* LaGaSe₂ (R-3m): r²SCAN hole mass (harmonic mean over directions) 0.293 m_e
* AlInSi₂O₇ (C2): DFT-LDA (remark: doubtful: it includes the strain energy of another functional's geometry) energy of mixing from In2Si2O7 and Al2Si2O7 in the C2/m structure -6.133 meV/atom
* ZrNi₄Ga (F-43m): r²SCAN energy of formation -0.41 eV per atom
* Mg₂CdZnTe₄ (Pmm2): r2SCAN0 computed band gap 3.38 eV
* HfSnO₄ (Pmn2₁): GGA-PBEsol density 9.803 g/cm³, mean distance to the nearest neighbour 2.102 Å, lattice constant a 3.353 Å, lattice constant b 5.544 Å, lattice constant c 6.583 Å, mean distance from the Sn site to its 9 nearest neighbours 2.350 Å
* zinc-blende SiGe: PET-MAD-S 1.6 (machine-learned potential) mean lattice thermal conductivity at 300 K 133.1 W/(m K), mean lattice thermal conductivity at 300 K with a single isotope of each element 189.1 W/(m K)
* RuPtNiAl₃ (P4mm): GGA-PBEsol density of states within about 0.2 eV of the Fermi level 0.296 states/eV per atom, shear modulus (Hill average) 89.97 GPa, Young's modulus (Hill average) 234.3 GPa, elastic constant C11 268.0 GPa, elastic constant C12 181.2 GPa, elastic constant C13 131.7 GPa
* CdSbP (C2), +0.5% [100] uniaxial strain: GGA-PBEsol energy relative to the unstrained cell 0.105 meV/atom, uniaxial stress, positive in tension 0.259 GPa
* CdPbF₆ (R-3), +1.5% isotropic strain within the (0001) plane: r²SCAN lattice constant a 5.391 Å, lattice constant c 15.16 Å, density 5.662 g/cm³, mean distance to the nearest neighbour 2.095 Å, shortest distance from F to its first shell of neighbours 2.077 Å, longest distance from F to its first shell of neighbours 2.222 Å
* HfZrB₂ (Amm2): optB86b-vdW (remark: doubtful: it includes the strain energy of another functional's geometry) energy of mixing from HfB and ZrB in the Cmcm structure 3.292 meV/atom
* Sn2Ge2STe3 (R3m), -1.5% biaxial strain in the (0001) plane: DFT-LDA volume 25.8 Å³ per atom
* Hf₃Nb₃Au₂ (R32): PET-OMAD-S (machine-learned potential) shear modulus (Hill average) 68.45 GPa, Young's modulus (Hill average) 178.4 GPa, highest zone-centre vibration of the computed cell 238.8 cm⁻¹, energy of mixing from Nb3Au and Hf3Au in the Pm-3n structure -23.70 meV/atom, Poisson's ratio (Hill average) 0.303, longitudinal speed of sound in a polycrystal 4.228 km/s
* Ni₄InSb (C2/m): HSE computed band gap 0.00 eV
* C11b Ti₂Pd: PET-OMat-S (machine-learned potential) (remark: without LO-TO splitting) top optical phonon 310 cm⁻¹
* Mg₂NiN₂ (Fmmm): HSE net moment 0.00 μB per atom
* Mo₂CuAl₅ (P4/mmm): mBEEF density of states within about 0.2 eV of the Fermi level 0.099 states/eV per atom